Calculated properties

Calculations on a Ga atom (bonded to 4 O; 3.31 Å from the defect) at an O vacancy (charge 0; the missing O was bonded to 2 Ga and 1 Zn; nearest metals Ga at 1.4 Å, Ga at 1.6 Å, Zn at 2.4 Å, Ga at 3.1 Å and Ga at 3.3 Å) in amorphous Ga-Zn oxide (Ga:Zn = 2:1) with LAK on r2SCAN geometries (remark: such values missed their lab check; a learned potential made the glass) yield a quadrupole coupling C_Q of ⁷¹Ga of -15.8 MHz.

Calculations on a Ga atom (bonded to 4 O; 3.77 Å from the defect) at an O vacancy (charge +2; the missing O was bonded to 2 In, 1 Ga and 1 Zn; nearest metals In at 2.0 Å, Zn at 2.0 Å, In at 2.4 Å, Ga at 2.6 Å and Ga at 3.6 Å) in amorphous phase of In-Ga-Zn-O with 2:3:1 cation stoichiometry with HSE06 on r2SCAN geometries (remark: such values missed their lab check; a learned potential made the glass) yield a quadrupole coupling C_Q of ⁷¹Ga of -11.2 MHz.

With LAK on r2SCAN geometries, we obtain for a Ga atom (bonded to 5 O; 3.01 Å from the defect) at an O vacancy (charge +2; the missing O was bonded to 3 Ga and 1 Zn; nearest metals Ga at 2.1 Å, Ga at 2.3 Å, Ga at 2.3 Å, Zn at 2.4 Å and Ga at 3.0 Å) in amorphous phase of In-Ga-Zn-O with 1:3:2 cation stoichiometry (remark: such values missed their lab check; a learned potential made the glass) a quadrupole coupling C_Q of ⁷¹Ga of -20.8 MHz.

Calculations on a Ga atom (bonded to 4 O at 1.83 to 1.88 Å) in amorphous In-Ga-Zn oxide (In:Ga:Zn = 2:1:2) (defect-free, quenched sample 7) with r2SCAN (remark: such values missed their lab check; a learned potential made the glass) yield a quadrupole coupling C_Q of ⁷¹Ga of 16.5 MHz and a field-gradient asymmetry η of 0.42.

With r2SCAN, we obtain for a Ga atom (bonded to 4 O; 3.09 Å from the defect) at interstitial H (charge +1; as a hydroxyl; nearest metals Ga at 2.5 Å, Ga at 2.5 Å, Ga at 2.6 Å, Ga at 2.8 Å and Ga at 2.8 Å) in amorphous Ga₂O₃ (a-Ga₂O₃) (remark: such values missed their lab check; a learned potential made the glass) a quadrupole coupling C_Q of ⁷¹Ga of 6.7 MHz and a field-gradient asymmetry η of 0.49.

Calculations on a Ga atom (bonded to 4 O at 1.81 to 1.89 Å) in amorphous phase of In-Ga-Zn-O with 2:1:3 cation stoichiometry (quenched structure 4, no defects) with r2SCAN (remark: such values missed their lab check; a learned potential made the glass) yield a quadrupole coupling C_Q of ⁷¹Ga of 15.3 MHz and a field-gradient asymmetry η of 0.64.

With HSE06 on r2SCAN geometries, we obtain for a Ga atom (bonded to 4 O; 3.80 Å from the defect) at an O vacancy holding two H (charge +2; as one H on metal and a hydroxyl; the missing O was bonded to 2 Ga and 1 Zn; nearest metals Ga at 1.8 Å, Ga at 2.1 Å, Zn at 2.5 Å, Ga at 2.9 Å and Ga at 3.1 Å) in amorphous Ga-Zn oxide (Ga:Zn = 5:1) (remark: such values missed their lab check; a learned potential made the glass) a quadrupole coupling C_Q of ⁷¹Ga of -8.2 MHz.

With r2SCAN, we obtain for a Ga atom (bonded to 5 O; 3.92 Å from the defect) at an O vacancy holding one H (charge -1; as H on metal; the missing O was bonded to 3 In and 1 Zn; nearest metals In at 1.7 Å, Zn at 1.7 Å, In at 2.1 Å, In at 2.5 Å and Ga at 3.6 Å) in amorphous InGaZnO4 (remark: such values missed their lab check; a learned potential made the glass; it may ionize in a larger cell; metals trap two of the electrons, and in HSE06 such forms are almost never as stable as charge +1) a quadrupole coupling C_Q of ⁷¹Ga of -13.3 MHz and a field-gradient asymmetry η of 0.82.